Computed values

Calculations on tetragonal PdTiHf in #129 (on the lattice of HfTiCu) with MACE-MPA-0 (machine-learned potential) (remark: without LO-TO splitting) yield an ω_max(Γ) of 292 cm^-1.

Calculations on tetragonal CuHfSc2 in #123 with PBEsol (remark: without LO-TO splitting) yield an ω_max(Γ) of 196 cm^-1.

With r2SCAN, we obtain for hexagonal Nb3Ta4 in #191 (-1.2% biaxial strain in the (0001) plane) (remark: without LO-TO splitting) an ω_max(Γ) of 335 cm^-1.

Calculations on hexagonal Mo5WC6 in #187 with SevenNet-l3i5 (machine-learned potential) (remark: without LO-TO splitting) yield an ω_max(Γ) of 702 cm^-1.

With PBEsol, we obtain for Cu5Ga in Cmmm (+2% biaxial strain in the (001) plane) (remark: without LO-TO splitting) an ω_max(Γ) of 239 cm^-1.

Calculations on tetragonal CuAgLa2 in #123 with PBEsol (remark: without LO-TO splitting) yield an ω_max(Γ) of 118 cm^-1.

Calculations on tetragonal Pb3PtLa in #107 with HSE06 (remark: without LO-TO splitting) yield an ω_max(Γ) of 158 cm^-1.

With PET-OMat-S (machine-learned potential), we obtain for trigonal Zn5MgSe4Te2 in #156 (remark: without LO-TO splitting) an ω_max(Γ) of 278 cm^-1.

Calculations on tetragonal InLuOSe2 in #129 with MACE-MPA-0 (machine-learned potential) (remark: without LO-TO splitting) yield an ω_max(Γ) of 455 cm^-1.

Calculations on tetragonal Pb2Cr in #139 with HSE06 (remark: not the ground state; doubtful: it relaxed to a cell whose proportions differ from the given one's by over 8%; without LO-TO splitting) yield an ω_max(Γ) of 123 cm^-1.

Calculations on trigonal Sn2ZrS4Se2 in #156 (at 3 GPa) with r2SCAN+D3(BJ) (remark: without LO-TO splitting) yield an ω_max(Γ) of 362 cm^-1.

With rVV10, we obtain for monoclinic AlInS3 in #12 (remark: without LO-TO splitting) an ω_max(Γ) of 463 cm^-1.